Computed values

DD-RSH-CAM run on tetragonal BeAl2SiN4 [No. 82] finished: calculated band gap = 5.66 eV
r2SCANh run on Mg2Ti3O8 [C2/m] finished: calculated band gap = 3.90 eV
r2SCAN+rVV10 run on cubic RhAsS [No. 198] finished: calculated band gap = 1.45 eV [experimental value: RhAsS (phase not stated): band gap 1.2 eV]
HSE06 hybrid DFT run on triclinic SnSO4 [No. 2] finished: calculated band gap = 4.47 eV
TASK run on trigonal GeSiAs2 [No. 156] finished: calculated band gap = 0.77 eV
HSE06 hybrid DFT run on orthorhombic TlCuHfSe3 [No. 63] finished: calculated band gap = 1.25 eV
HSE06 hybrid DFT run on rhombohedral Sn2TeI2 [No. 166] finished: calculated band gap = 1.24 eV
r2SCAN+rVV10 run on rhombohedral SrGa2Si2As2 [No. 166] finished: calculated band gap = 0.41 eV